1. bare α-quartz SiO2(0001), closed by siloxane bridges, etch step (*O)2SiF2 + HF(g) + HF(g) → (*O)SiF3 + *OH + HF(g) (HF breaking the Si-O back bond, with a second HF as the proton's relay; once the site has reacted with 2 HF), 1.44 nm² cell: r2SCAN+rVV10 ZPE correction to Ea (adsorbed state → TS) -0.08 eV, ZPE correction to ETS (referenced to the separated reactants) 0.07 eV, ZPVE correction to ΔE_coads of the two molecules in the pre-reaction state 0.15 eV, ZPVE term in ΔEr (sep. reactants → sep. products) 0.09 eV
2. the gas-phase ligand exchange SiHBr3 + BH3 → SiH2Br2 + BH2Br: ωB97M-V//ωB97X-D3(BJ) Eckart tunnelling factor κ at 100 °C for the highest TS 1, Eckart tunnelling factor κ at 200 °C for the highest TS 1, Eckart tunnelling factor κ at 300 °C for the highest TS 1, Eckart tunnelling factor κ at 400 °C for the highest TS 1
3. polar Pca2₁ ZrO2 with cation-site fractions of 3.12% Ba and 3.12% Mo, stress-free, one quasi-random Zr30BaMoO64 cell, single domain, axis 1 the long one and 3 along the polarization as counted from fluorite: PBEsol (remark: not checked against measurements; uncertain, as one strain is very soft) d33 -3.5 pm/V, d31 -7.4 pm/V, d32 -2.0 pm/V, d15 -4.3 pm/V, d24 12.4 pm/V
4. CuCl(110), reaction Cu* + Cl* + HBr(g) → CuBr* + HCl(g) at a top Cu atom (originally bonded to 3 Cl), 1.60 nm² cell: r2SCAN+rVV10 (remark: not checked against measurements; the whole slab distorted, so it may not be the real surface) ligand uptake energy (negative = exothermic) -0.24 eV
5. Ta4N3 in I4/mmm, substitutional germanium impurity at the nitrogen site (Ge_N), vacancy-ordered rock-salt structure, the lowest of the inequivalent sites: r²SCAN (remark: not checked against measurements; the ideal crystal is unstable in this method) Ge impurity formation energy, referenced to bulk Ge and N2 6.23 eV
6. gaseous Sn(NH2)3, name: triamidotin: G0W0@ωB97X-D3(BJ)//ωB97X-D3(BJ) (remark: not checked against measurements) EB of occupied level 7 (numbered from the HOMO, degenerate levels grouped) 15.9 eV, EB of occupied level 8 (numbered from the HOMO, degenerate levels grouped) 16.0 eV, EB of occupied level 9 (numbered from the HOMO, degenerate levels grouped) 16.1 eV, EB of occupied level 10 (numbered from the HOMO, degenerate levels grouped) 25.7 eV, EB of occupied level 11 (numbered from the HOMO, degenerate levels grouped) 26.3 eV
7. reaction Ru(cymene)(chd)* → Ru(cymene)* + chd* on Ru(10-15) precovered with 11.8 H per nm², 1.69 nm² cell, chd: 1,3-cyclohexadiene, cymene: p-cymene: optB88-vdW//rev-vdW-DF2 (remark: the same calculation in rev-vdW-DF2 missed its lab check on clean surfaces' barriers; an adsorbate's ring lies on the surface, and has nearly left its metal; an adsorbed state may be short-lived; it may split as it lands; the barrier may be far too high, as the path may not begin at the reactant's lowest pose) reaction barrier measured from the adsorbed reactant 0.28 eV
8. N-containing As vacancy near the interface of Al2O3 on an Ga-terminated GaAs(001) surface, 1.7 Å into the GaAs from interface 1, the upper cation-terminated (001) face of GaAs against Al2O3: HISS (remark: one site in one model; the same calculation in HSE06 missed its lab check) 0/-1 CTL relative to the GaAs VBM 1.49 eV
9. IrAl in Pm-3m, bromine in an interstitial position (Br_i), another low site, Br next to 2 Al and 4 Ir, 1.57 Å from the nearest ideal Al site: RPBE on rescaled r2SCAN geometries (remark: not checked against measurements; the real crystal is probably full of vacancies, unlike this ideal one; the small cell strains the interstitial, raising its energy) energy relative to the most stable r2SCAN site (Br with 2 Al and 4 Ir neighbors) excluding zero-point energy -0.03 eV
10. diplatinum silicide in I4/mmm, free-standing 2.96 nm thick (101) film, 27 atomic layers, both faces Pt-terminated and cut 0.82 Å above the next Si layer: r²SCAN (remark: not checked against measurements) energy per atom relative to the bulk crystal at 0 K 0.092 eV atom⁻¹, energy relative to bulk, normalised to the nominal surface area (T = 0 K) 1.40 J m⁻²
11. CaF2 in Fm-3m, O on F's site, net spin 1 μB at charge 0 and 0 μB at charge -1: HISS offset ΔQ of the potential energy curve minima for charge states 0 and -1 3.01 amu^½ Å, largest single-atom relaxation between charge states 0 and -1 0.21 angstrom
12. amorphous oxide of Ga and Zn in the atomic ratio 2:1, Ga atom (neighbours O at 1.82, 1.86, 1.90 and 1.94 Å; nearest metal Ga at 3.13 Å; 3.87 Å from the defect) at an O vacancy holding one H (charge 0; as H on metal; the missing O was bonded to 2 Ga and 2 Zn; nearest metals Ga at 1.8 Å, Ga at 2.0 Å, Zn at 2.1 Å, Zn at 2.7 Å and Zn at 2.8 Å): r²SCAN (remark: a learned potential made the glass; this form is never the stable one in HSE06) l = 0 component of the spin population in the atom's PAW augmentation sphere 0.011 electrons, spin-up minus spin-down p occupancy of the atom's PAW sphere 0.006 electrons, net spin of d character in the atom's projector augmented-wave sphere 0.000 electrons
13. Cu diffusion along the Σ9 (221)[1-10] symmetric tilt grain boundary in fcc Rh: PBEsol (remark: the same calculation in r2SCAN missed its lab check) vacancy-mediated migration barrier of substitutional Cu on Rh sites along [1-10], as an Cu–vacancy pair 0.90 eV, vacancy-mediated migration barrier of substitutional Cu on Rh sites along [11-4], as an Cu–vacancy pair 0.90 eV, Em of the Cu interstitial/interstitialcy along [1-10] 0.95 eV, Em of the Cu interstitial/interstitialcy along [11-4] 2.10 eV
14. six-coordinate site of α-AlF3(01-12), reaction Al* + 3 F* + 3 Hhfac(g) → Al vacancy + Al(hfac)3(g) + 3 HF(g) at a top Al atom (originally bonded to 6 F), 1.92 nm² cell: r2SCAN+rVV10 (remark: this method missed its lab check on which materials etch) overall reaction energy, normalized per atom removed 4.21 eV
15. an extra Au atom in hydrogenated amorphous silicon carbonitride (SiCN:H) with 39% H, charge +3, Fermi level at mid-gap, mean over cells' lowest sites: DD-PBE0 on r2SCAN geometries (remark: not checked against measurements; the glass is a bond-switching model; charge or spin leaves the guest in some cells; this method may prefer other sites) incorporation energy relative to an isolated Au atom 4.00 eV
16. W(110) surface with a 1/2 ML (2×1) oxygen overlayer in threefold sites, Cl atom (bonded to 3 W of the surface) of the adsorbed product of the step TiCl4 → TiCl3* + Cl*, coverage 0.88 per nm²: r2SCAN ΔSCF on r2SCAN+rVV10 geometries (remark: not checked against measurements; the product may have lower forms) ΔBE(Cl 2p3/2) vs. Cl bonded to Ti in TiCl4(g) (adsorbate-free surface work function Φ added) -1.89 eV, Cl 2p3/2 BE shift, initial-state part (adsorbate-free surface WF added, reference: Cl bonded to Ti in gas-phase TiCl4) 0.74 eV, Cl 2p3/2 BE shift due to final-state effects, referenced to Cl bound to Ti in TiCl4 vapor (WF of the adsorbate-free surface added to the BE) -2.63 eV
17. bare (110)-oriented Mo, gain peak (mostly the antisymmetric deformation of CH3 bonded to three Mo) in the infrared difference spectrum (after less before, reacting groups only, field normal to the surface, 20 cm-1 line width) of the step InMe3 → InMe2* + Me*, 1.1 nm² cell: r2SCAN+rVV10 (remark: not checked against measurements; the product may have lower forms) integrated absorption intensity A gained per cell, as for one IR line of equal height 2.0 km/mol
18. titanium in P63/mmc, Ca on Ti's site at the top of the slip by 1/3[-12-10] on (10-10): r²SCAN (remark: not checked against measurements; this method probably overstates the magnetism) E_seg at the site nearest the fault plane, negative for binding -0.460 eV
19. wurtzite GaN in P63mc, interstitial Au, charge +1, atom: Ga with 3 N at 1.87 to 2.05 Å, 1 Au at 2.26 Å and 2 Ga at 2.53 Å, part of the defect: HSE06 ΔSCF on r2SCAN geometries (remark: such values missed their lab check, which had only other elements) Ga 2p binding energy shift with respect to the pristine bulk 1.27 eV
20. ordered Mg0.125Zn0.875Se in F-43m, substitutional ruthenium impurity at the zinc site (Ru_Zn), an ordered alloy, on the 4b site with 4 Se neighbours at a mean 2.47 Å: r2SCAN with HSE06 band edges most positive stable charge state 2 e, lowest stable defect charge state -1 e
21. germanium-I, substitutional platinum dopant (Pt_Ge), at the measured lattice, charge +1, spin 1/2, about C3v symmetry, nucleus: Ge with 1 Pt at 2.41 Å and 3 Ge at 2.44 to 2.48 Å, 2.41 Å from the atom with the most spin, mean of 3 alike: PBEsol on HSE06 geometries (remark: sensitive to the k-mesh) N↑ − N↓ in the atom's Voronoi cell 0.033 electrons
22. rupture of the Sc–O linkage of Sc(OH)2(H2O)–OSi(OH)3 (a molecular model of scandium silicate) on reaction with H3PO4 in water, 3 further explicit waters, etchant at 1 mol/L, an alternative to the lowest path found, a path on which the metal first binds the new group: ωB97M-V/SMD//B3LYP-D4 (remark: this method missed its lab check; the metal has fewer neighbors than in many solids, so may react far more easily than its film; the metal may hold too few waters; ωB97M-V's barriers on metals are below measured ones; forms with a further bridge, which can be much lower, were left out) ΔG‡ at 25 °C (maximum rise in G from the reactants or any prior minimum) 64.0 kJ/mol
23. amorphous mixed oxide of indium, gallium and zinc in the atomic proportions 3:1:1, O atom (neighbours Zn at 2.06 Å (which has 4 O), In at 2.14 Å (6 O), In at 2.20 Å (5 O), In at 2.22 Å (5 O); 2.68 Å from the defect) at an O vacancy (charge +2; the missing O was bonded to 2 In and 2 Zn; nearest metals Zn at 2.2 Å, In at 2.5 Å, Zn at 2.6 Å, In at 2.7 Å and Zn at 3.6 Å): r2SCAN with a full core hole (remark: such values missed their lab check; a learned potential made the glass) O K-edge absorption onset shift relative to the same atom without the defect -0.24 eV, O K-edge absorption centroid shift relative to the same atom without the defect -0.13 eV
24. Si2N2O, recoiling N atom, sinoite structure, axes c < b < a, bonded to 3 Si, 200-atom cell at 0 K, kicked about 3° off [010], 26° from pointing at a bonded neighbour, on a line that passes 0.6 Å from the N atom 2.8 Å ahead, one trajectory after a recoil of 27.1 eV: r2SCAN molecular dynamics recoil atom kinetic energy after 2.33 fs 22.22 eV, recoil atom kinetic energy after 3.51 fs 15.79 eV, recoil atom kinetic energy after 5.45 fs 9.04 eV, recoil atom kinetic energy after 8.03 fs 10.22 eV, recoil atom kinetic energy after 11.82 fs 7.42 eV, recoil atom kinetic energy after 17.12 fs 5.21 eV
25. 4H-carborundum in P63mc, substitutional technetium impurity at the silicon site (Tc_Si), 4H polytype, charge +1, spin 1, on the quasi-cubic site of Si, about C3v symmetry, nucleus: Si with 4 C at 1.87 to 1.91 Å, 3.09 Å from the atom with the most spin, mean of 3 alike: DD-PBE0 on HSE06 geometries N↑ − N↓ in the atom's Voronoi cell 0.020 electrons
26. cyclo[CH2CH2CH2CH2CH2CH2CH2CH2]* → cyclo[CH2CH2CH2CH2CH2CH2CH2CH]* + H* on the Al/Cu-terminated η2-CuAl(001) surface (axes b < c < a): harmonic transition-state theory on rev-vdW-DF2 (remark: this method missed its lab check on barriers) base-10 logarithm of the forward reaction rate constant in s⁻¹ at 200 °C -1.5, base-10 logarithm of the forward reaction rate constant in s⁻¹ at 300 °C 0.9, base-10 logarithm of the forward reaction rate constant in s⁻¹ at 400 °C 2.6, common logarithm of the rate constant of the back reaction in s⁻¹ per site, at 300 °C and unit coverages 0.5, reactive sticking coefficient at 300 °C (log10) -10.6
27. aqueous Si-O scission with H2PO4⁻ as the etching species (Si(OSiH3)2(OH)-OH cluster for SiO2), 3 further explicit waters, etchant at 1 mol/L, an alternative to the lowest path found, associative path: PBE0-D3(BJ)/SMD//B3LYP-D4 (remark: this method missed its lab check) ΔG‡ at 25 °C (maximum rise in G from the reactants or any prior minimum) 50.0 kJ/mol
28. P on the Si site at the (101) twin boundary in MnP-type NiSi, 0.99 solute atoms per nm²: RPBE (remark: not checked against measurements; a lower structure may exist) E_seg at the most stable site vs. the same site type in bulk NiSi (negative if bound) -0.19 eV
29. O-doped wurtzite AlN with O on 6.25% of anion sites and charge-compensating vacancies on 2.08% of cation sites, (0001) film at -1% biaxial strain, Al47N45O3 cell, uniform polarization reversal through the layered hexagonal structure: r²SCAN spontaneous polarization Ps (half the switched charge along c) 135.3 μC cm⁻²
30. TiSi2(131) surface step SiHCl(ad) → SiH(ad) + Cl(ad) (Strukturbericht C54, Si/Ti-terminated, cell edges a < b < c): harmonic transition-state theory on r2SCAN+rVV10//rev-vdW-DF2 (remark: the same calculation in rev-vdW-DF2 missed its lab check on barriers; the saddle has no imaginary mode on a rigid slab) base-10 logarithm of the forward reaction rate constant in s⁻¹ at 200 °C 12.4, base-10 logarithm of the forward reaction rate constant in s⁻¹ at 300 °C 12.4, base-10 logarithm of the forward reaction rate constant in s⁻¹ at 400 °C 12.4, common logarithm of the rate constant of the back reaction in s⁻¹ per site, at 300 °C and unit coverages 7.1
31. amorphous In-Zn oxide (In:Zn = 1:2), Zn atom (bonded to 4 O; 4.00 Å from the defect) at interstitial H (charge -1; as H on metal; nearest metals Zn at 1.6 Å, In at 2.2 Å, Zn at 2.4 Å, Zn at 3.1 Å and In at 3.3 Å): r²SCAN (remark: not checked against measurements; a learned potential made the glass; usually not the lowest form at this charge; without the cell's charged background, about 0.2 eV higher per unit of positive charge; with the core hole its sign may differ) initial-state Zn 1s core-level binding energy shift relative to the Zn average in the defect-free film -0.10 eV, Zn 1s binding energy shift in the initial-state approximation, relative to the same atom without the defect -0.16 eV
32. isolated Co adatom at the B-type step (triangular microfacet) on Pd(111): transition-state theory on PBEsol (remark: the same calculation in r2SCAN+rVV10 missed its lab check on barriers; the adatom is metastable, as it's lower once it enters or rearranges the surface; only a scale, as the barrier is under 3 kT) on-terrace surface-diffusion hopping rate per path at 400 °C 1.8e+11 s⁻¹